compound  space group  case  functional  shear modulus (at small strain) [GPa]
Ru  Fm-3m, no. 225  sheared along [-1-12] on (111), cell otherwise free to relax  r2SCAN  153